Q: What does r2SCAN give for LaCuIn5 (P4/mmm)?
A: The bare Drude plasma energy is 5.47 eV, the smallest eigenvalue of the unscreened plasma frequency tensor is 5.01 eV, the position of the lowest plasmon resonance is 11.87 eV, the plasmonic quality factor −ε$_{1}$/ε$_{2}$ at 633 nm is 0.77, the solar absorptance at zero transmittance is 28 % and the light transmittance τ$_{v}$ of a 10 nm layer is 21 %.

Task: estimate the r2SCAN+rVV10 result for americium antimonide (No. 225).
Answer: bare Drude plasma energy 3.59 eV, position of the lowest plasmon resonance 10.83 eV, solar absorptance at zero transmittance 55 %, light transmittance τ$_{v}$ of a 10 nm layer 52 % and average interband contribution to Im(ε) in the 800–2500 nm range 13

Task: estimate the r2SCAN result for Ag$_{3}$Sc (No. 59).
Answer: bare Drude plasma energy 4.56 eV, smallest eigenvalue of the unscreened plasma frequency tensor 3.70 eV, position of the lowest plasmon resonance 9.65 eV, plasmonic quality factor −ε$_{1}$/ε$_{2}$ at 633 nm 0.33, solar absorptance at zero transmittance 40 % and light transmittance τ$_{v}$ of a 10 nm layer 36 %

Q: What does r2SCAN give for Ir$_{2}$La$_{3}$Ge$_{4}$ (No. 12)?
A: The bare Drude plasma energy is 2.78 eV, the smallest eigenvalue of the unscreened plasma frequency tensor is 2.12 eV, the position of the lowest plasmon resonance is 14.59 eV, the solar absorptance at zero transmittance is 49 %, the light transmittance τ$_{v}$ of a 10 nm layer is 29 % and the hyperbolic window width is 0.00 eV.

Q: What does r2SCAN+rVV10 give for Ni$_{2}$BiTe$_{2}$ (No. 194)?
A: The bare Drude plasma energy is 3.90 eV, the smallest eigenvalue of the unscreened plasma frequency tensor is 2.84 eV, the position of the lowest plasmon resonance is 17.38 eV, the plasmonic quality factor −ε$_{1}$/ε$_{2}$ at 633 nm is 0.22, the solar absorptance at zero transmittance is 39 % and the light transmittance τ$_{v}$ of a 10 nm layer is 27 %.

Task: estimate the r2SCAN result for Mo$_{2}$W$_{5}$Nb$_{5}$ (No. 12).
Answer: bare Drude plasma energy 6.63 eV, smallest eigenvalue of the unscreened plasma frequency tensor 6.33 eV, position of the lowest plasmon resonance 10.71 eV, plasmonic quality factor −ε$_{1}$/ε$_{2}$ at 633 nm 0.14, solar absorptance at zero transmittance 34 % and light transmittance τ$_{v}$ of a 10 nm layer 19 %

Task: estimate the r2SCAN+U result for lanthanum manganite (No. 167).
Answer: bare Drude plasma energy 2.97 eV, position of the lowest plasmon resonance 1.99 eV, width of the transparent window on the high-energy side of the plasmon 0.00 eV, plasmonic quality factor −ε$_{1}$/ε$_{2}$ at 633 nm 0.07, solar absorptance at zero transmittance 73 % and light transmittance τ$_{v}$ of a 10 nm layer 92 %

Task: estimate the r2SCAN result for Ti4Mo3Ir (Pmmm).
Answer: bare Drude plasma energy 6.11 eV, smallest eigenvalue of the unscreened plasma frequency tensor 5.08 eV, position of the lowest plasmon resonance 11.24 eV, plasmonic quality factor −ε$_{1}$/ε$_{2}$ at 633 nm 0.09, solar absorptance at zero transmittance 35 % and light transmittance τ$_{v}$ of a 10 nm layer 19 %

Task: estimate the r2SCAN result for Ni$_{7}$Si$_{2}$Sb (No. 139).
Answer: bare Drude plasma energy 4.16 eV, smallest eigenvalue of the unscreened plasma frequency tensor 4.09 eV, position of the lowest plasmon resonance 18.65 eV, plasmonic quality factor −ε$_{1}$/ε$_{2}$ at 633 nm 0.34, solar absorptance at zero transmittance 40 % and light transmittance τ$_{v}$ of a 10 nm layer 28 %

Task: estimate the r2SCAN result for CuFeTi$_{2}$ (No. 225).
Answer: bare Drude plasma energy 4.71 eV, position of the lowest plasmon resonance 8.03 eV, solar absorptance at zero transmittance 44 %, light transmittance τ$_{v}$ of a 10 nm layer 23 % and average interband contribution to Im(ε) in the 800–2500 nm range 26

Task: estimate the r2SCAN result for CuSr$_{2}$H$_{6}$ (No. 139).
Answer: bare Drude plasma energy 3.62 eV, smallest eigenvalue of the unscreened plasma frequency tensor 1.89 eV, position of the lowest plasmon resonance 2.16 eV, width of the transparent window on the high-energy side of the plasmon 0.92 eV, solar absorptance at zero transmittance 55 % and light transmittance τ$_{v}$ of a 10 nm layer 92 %

Task: estimate the r2SCAN result for ZnNb$_{6}$Ta (No. 38).
Answer: bare Drude plasma energy 5.35 eV, smallest eigenvalue of the unscreened plasma frequency tensor 4.90 eV, position of the lowest plasmon resonance 20.79 eV, plasmonic quality factor −ε$_{1}$/ε$_{2}$ at 633 nm 0.38, solar absorptance at zero transmittance 32 % and light transmittance τ$_{v}$ of a 10 nm layer 17 %

Q: What does r2SCAN give for Ga$_{3}$Ir$_{2}$Sr (No. 63)?
A: The bare Drude plasma energy is 3.56 eV, the smallest eigenvalue of the unscreened plasma frequency tensor is 3.37 eV, the position of the lowest plasmon resonance is 14.50 eV, the plasmonic quality factor −ε$_{1}$/ε$_{2}$ at 633 nm is 0.57, the solar absorptance at zero transmittance is 41 % and the light transmittance τ$_{v}$ of a 10 nm layer is 40 %.

Q: What does r2SCAN give for Al2Au2Bi (I4/mmm, #139)?
A: The bare Drude plasma energy is 7.02 eV, the smallest eigenvalue of the unscreened plasma frequency tensor is 5.79 eV, the position of the lowest plasmon resonance is 11.37 eV, the plasmonic quality factor −ε$_{1}$/ε$_{2}$ at 633 nm is 0.90, the solar absorptance at zero transmittance is 25 % and the light transmittance τ$_{v}$ of a 10 nm layer is 18 %.

Task: estimate the r2SCAN result for Y6BiAs3S2 (C2/m).
Answer: bare Drude plasma energy 3.91 eV, smallest eigenvalue of the unscreened plasma frequency tensor 3.77 eV, position of the lowest plasmon resonance 16.43 eV, solar absorptance at zero transmittance 63 %, light transmittance τ$_{v}$ of a 10 nm layer 57 % and hyperbolic window width 0.00 eV

Task: estimate the r2SCAN result for Fe5Ni2Pt (I4/mmm).
Answer: bare Drude plasma energy 6.17 eV, smallest eigenvalue of the unscreened plasma frequency tensor 5.77 eV, plasmonic quality factor −ε$_{1}$/ε$_{2}$ at 633 nm 0.25, solar absorptance at zero transmittance 34 %, light transmittance τ$_{v}$ of a 10 nm layer 20 % and hyperbolic window width 0.00 eV

Q: What does r2SCAN+rVV10 give for BaLaRh (R-3m)?
A: The bare Drude plasma energy is 2.30 eV, the smallest eigenvalue of the unscreened plasma frequency tensor is 2.11 eV, the position of the lowest plasmon resonance is 9.33 eV, the solar absorptance at zero transmittance is 50 %, the light transmittance τ$_{v}$ of a 10 nm layer is 33 % and the hyperbolic window width is 0.00 eV.

Task: estimate the r2SCAN result for AuNi$_{3}$La$_{4}$ (No. 25).
Answer: bare Drude plasma energy 4.00 eV, smallest eigenvalue of the unscreened plasma frequency tensor 3.28 eV, position of the lowest plasmon resonance 11.47 eV, plasmonic quality factor −ε$_{1}$/ε$_{2}$ at 633 nm 0.10, solar absorptance at zero transmittance 41 % and light transmittance τ$_{v}$ of a 10 nm layer 24 %

Task: estimate the r2SCAN+rVV10 result for In$_{2}$SrAs (No. 38).
Answer: bare Drude plasma energy 4.35 eV, smallest eigenvalue of the unscreened plasma frequency tensor 3.30 eV, position of the lowest plasmon resonance 12.20 eV, solar absorptance at zero transmittance 43 %, light transmittance τ$_{v}$ of a 10 nm layer 24 % and hyperbolic window width 0.00 eV

Task: estimate the r2SCAN result for Ru$_{4}$Mg$_{4}$Y$_{5}$ (No. 87).
Answer: bare Drude plasma energy 2.79 eV, smallest eigenvalue of the unscreened plasma frequency tensor 2.54 eV, position of the lowest plasmon resonance 10.09 eV, plasmonic quality factor −ε$_{1}$/ε$_{2}$ at 633 nm 0.25, solar absorptance at zero transmittance 38 % and light transmittance τ$_{v}$ of a 10 nm layer 20 %

Task: estimate the r2SCAN result for Zn$_{4}$RuY$_{5}$ (No. 123).
Answer: bare Drude plasma energy 3.95 eV, smallest eigenvalue of the unscreened plasma frequency tensor 3.60 eV, position of the lowest plasmon resonance 12.79 eV, solar absorptance at zero transmittance 46 %, light transmittance τ$_{v}$ of a 10 nm layer 28 % and hyperbolic window width 0.00 eV

Q: What does r2SCAN give for AlCu$_{2}$SrSi (No. 44)?
A: The bare Drude plasma energy is 5.04 eV, the smallest eigenvalue of the unscreened plasma frequency tensor is 4.37 eV, the position of the lowest plasmon resonance is 13.99 eV, the solar absorptance at zero transmittance is 45 %, the light transmittance τ$_{v}$ of a 10 nm layer is 28 % and the hyperbolic window width is 0.00 eV.

Task: estimate the r2SCAN result for Cu5GaSi (Cmcm).
Answer: bare Drude plasma energy 5.76 eV, smallest eigenvalue of the unscreened plasma frequency tensor 5.31 eV, position of the lowest plasmon resonance 15.55 eV, plasmonic quality factor −ε$_{1}$/ε$_{2}$ at 633 nm 0.57, solar absorptance at zero transmittance 32 % and light transmittance τ$_{v}$ of a 10 nm layer 23 %

Task: estimate the r2SCAN result for Cu$_{4}$Zr$_{2}$ScSi$_{4}$ (No. 71).
Answer: bare Drude plasma energy 3.25 eV, smallest eigenvalue of the unscreened plasma frequency tensor 2.53 eV, position of the lowest plasmon resonance 16.98 eV, solar absorptance at zero transmittance 48 %, light transmittance τ$_{v}$ of a 10 nm layer 21 % and hyperbolic window width 0.00 eV

Q: What does r2SCAN give for Ta2MoSi2 (P4/mbm)?
A: The bare Drude plasma energy is 3.96 eV, the smallest eigenvalue of the unscreened plasma frequency tensor is 3.62 eV, the position of the lowest plasmon resonance is 21.32 eV, the solar absorptance at zero transmittance is 40 %, the light transmittance τ$_{v}$ of a 10 nm layer is 24 % and the hyperbolic window width is 0.00 eV.

Task: estimate the r2SCAN result for RuTaSc (No. 63).
Answer: bare Drude plasma energy 4.22 eV, smallest eigenvalue of the unscreened plasma frequency tensor 3.09 eV, position of the lowest plasmon resonance 14.70 eV, solar absorptance at zero transmittance 43 %, light transmittance τ$_{v}$ of a 10 nm layer 16 % and hyperbolic window width 0.00 eV

Task: estimate the r2SCAN result for AlMn$_{3}$Hf$_{2}$ (No. 194).
Answer: bare Drude plasma energy 2.02 eV, position of the lowest plasmon resonance 17.41 eV, solar absorptance at zero transmittance 43 %, light transmittance τ$_{v}$ of a 10 nm layer 22 % and average interband contribution to Im(ε) in the 800–2500 nm range 40

Task: estimate the r2SCAN+rVV10 result for Bi$_{4}$SnCa$_{2}$ (No. 139).
Answer: bare Drude plasma energy 6.57 eV, smallest eigenvalue of the unscreened plasma frequency tensor 4.33 eV, position of the lowest plasmon resonance 12.55 eV, plasmonic quality factor −ε$_{1}$/ε$_{2}$ at 633 nm 1.5, solar absorptance at zero transmittance 24 % and light transmittance τ$_{v}$ of a 10 nm layer 35 %

Task: estimate the r2SCAN result for Ga$_{2}$Cu$_{2}$ZrY (No. 187).
Answer: bare Drude plasma energy 3.31 eV, smallest eigenvalue of the unscreened plasma frequency tensor 2.72 eV, position of the lowest plasmon resonance 13.80 eV, solar absorptance at zero transmittance 47 %, light transmittance τ$_{v}$ of a 10 nm layer 33 % and hyperbolic window width 0.00 eV

Q: What does r2SCAN give for ZnIrMg$_{6}$ (No. 139)?
A: The bare Drude plasma energy is 5.96 eV, the smallest eigenvalue of the unscreened plasma frequency tensor is 4.33 eV, the position of the lowest plasmon resonance is 12.72 eV, the plasmonic quality factor −ε$_{1}$/ε$_{2}$ at 633 nm is 0.72, the solar absorptance at zero transmittance is 27 % and the light transmittance τ$_{v}$ of a 10 nm layer is 20 %.

Q: What does r2SCAN give for Pt$_{4}$Pd$_{5}$ (No. 139)?
A: The bare Drude plasma energy is 7.98 eV, the smallest eigenvalue of the unscreened plasma frequency tensor is 7.73 eV, the position of the lowest plasmon resonance is 22.32 eV, the plasmonic quality factor −ε$_{1}$/ε$_{2}$ at 633 nm is 1.4, the solar absorptance at zero transmittance is 18 % and the light transmittance τ$_{v}$ of a 10 nm layer is 22 %.

Task: estimate the r2SCAN result for Fe$_{4}$Mn$_{3}$ (No. 139).
Answer: bare Drude plasma energy 3.25 eV, smallest eigenvalue of the unscreened plasma frequency tensor 1.46 eV, position of the lowest plasmon resonance 15.39 eV, plasmonic quality factor −ε$_{1}$/ε$_{2}$ at 633 nm 0.05, solar absorptance at zero transmittance 38 % and light transmittance τ$_{v}$ of a 10 nm layer 17 %